DFT results

DFT (r2SCAN) gives an arsenic atom occupying a zirconium lattice site in monoclinic HfZrO4 (hafnium zirconate) (P2_1) (an ordered alloy) a distance from the As atom to its nearest neighbour, O (charge +1) of 1.81 Å, a displacement of the As atom from the lattice site (charge +1) of 0.29 Å, a distance from the As atom to its nearest neighbour, O (charge -1) of 1.86 Å and a displacement of the As atom from the lattice site (charge -1) of 0.36 Å. DD-RSH-CAM predicts that an arsenic atom occupying a hafnium lattice site in hafnon (hafnium orthosilicate) has a distance from the As atom to its nearest neighbour, O (charge +1) of 1.83 Å, a displacement of the As atom from the lattice site (charge +1) of 0.44 Å, a distance from the As atom to its nearest neighbour, O (charge 0) of 1.86 Å, a displacement of the As atom from the lattice site (charge 0) of 0.41 Å, a distance from the As atom to its nearest neighbour, O (charge -1) of 2.12 Å and a displacement of the As atom from the lattice site (charge -1) of 0.04 Å. DD-RSH-CAM predicts that interstitial As in rhombohedral BaTiO3 (R3m) has a distance from the As atom to its nearest neighbour, O (charge +5) of 1.71 Å, a distance from the As atom to its nearest neighbour, O (charge +3) of 1.73 Å, a distance from the As atom to its nearest neighbour, O (charge +1) of 1.82 Å and a distance from the As atom to its nearest neighbour, O (charge -1) of 1.75 Å. DD-RSH-CAM predicts that an arsenic atom occupying an aluminum lattice site in magnesium aluminum oxide spinel has a distance from the As atom to its nearest neighbour, O (charge -3) of 2.07 Å, a displacement of the As atom from the lattice site (charge -3) of 0.71 Å, a distance from the As atom to its nearest neighbour, O (charge -4) of 2.10 Å and a displacement of the As atom from the lattice site (charge -4) of 0.86 Å. hybrid DFT (HSE06) predicts that an arsenic atom occupying a niobium lattice site in B-niobia (C2/c) has a distance from the As atom to its nearest neighbour, O (charge +4) of 1.71 Å, a displacement of the As atom from the lattice site (charge +4) of 0.38 Å, a distance from the As atom to its nearest neighbour, O (charge 0) of 1.75 Å, a displacement of the As atom from the lattice site (charge 0) of 0.17 Å, a distance from the As atom to its nearest neighbour, O (charge -2) of 1.75 Å and a displacement of the As atom from the lattice site (charge -2) of 0.27 Å. hybrid DFT (HSE06) gives an interstitial arsenic atom in alpha-gallia a distance from the As atom to its nearest neighbour, O (charge +3) of 1.76 Å and a distance from the As atom to its nearest neighbour, O (charge +1) of 1.89 Å. hybrid DFT (HSE06) predicts that As on O's site in monoclinic HfO2 (P21/c) (on the 4e site with 3 Hf + 1 O neighbours at a mean 2.19 Å) has a distance from the As atom to its nearest neighbour, O (charge +1) of 1.97 Å, a displacement of the As atom from the lattice site (charge +1) of 1.34 Å, a distance from the As atom to its nearest neighbour, Hf (charge -1) of 2.45 Å and a displacement of the As atom from the lattice site (charge -1) of 0.97 Å. hybrid DFT (HSE06) predicts that an arsenic atom occupying a germanium lattice site in α-quartz germanium oxide has a distance from the As atom to its nearest neighbour, O (charge +1) of 1.67 Å, a displacement of the As atom from the lattice site (charge +1) of 0.05 Å, a distance from the As atom to its nearest neighbour, O (charge -1) of 1.77 Å and a displacement of the As atom from the lattice site (charge -1) of 0.26 Å. hybrid DFT (HSE06) predicts that an interstitial arsenic atom in yttrium aluminum garnet (Y3Al5O12) (remark: this charge state isn't settled) has a distance from the As atom to its nearest neighbour, O (charge +5) of 1.74 Å, a distance from the As atom to its nearest neighbour, O (charge +3) of 1.71 Å, a distance from the As atom to its nearest neighbour, O (charge +1) of 1.83 Å and a distance from the As atom to its nearest neighbour, O (charge -1) of 1.86 Å. DD-RSH-CAM gives an arsenic atom occupying an oxygen lattice site in bixbyite indium sesquioxide (Ia-3) a distance from the As atom to its nearest neighbour, O (charge +5) of 1.71 Å, a displacement of the As atom from the lattice site (charge +5) of 1.68 Å, a distance from the As atom to its nearest neighbour, O (charge +3) of 1.78 Å, a displacement of the As atom from the lattice site (charge +3) of 1.76 Å, a distance from the As atom to its nearest neighbour, O (charge +1) of 1.83 Å and a displacement of the As atom from the lattice site (charge +1) of 0.98 Å. DFT (r2SCAN) gives an interstitial arsenic atom in rhombohedral yttrium oxide fluoride (R-3m) (remark: the guest may have taken a host atom's site) a distance from the As atom to its nearest neighbour, O (charge +5) of 1.69 Å, a distance from the As atom to its nearest neighbour, O (charge +3) of 1.81 Å and a distance from the As atom to its nearest neighbour, Y (charge -3) of 2.52 Å. DD-RSH-CAM gives As on Ti's site in Pb2ZrTiO6 (R3m) a distance from the As atom to its nearest neighbour, O (charge +1) of 1.80 Å, a displacement of the As atom from the lattice site (charge +1) of 0.13 Å, a distance from the As atom to its nearest neighbour, O (charge -1) of 1.78 Å and a displacement of the As atom from the lattice site (charge -1) of 0.43 Å.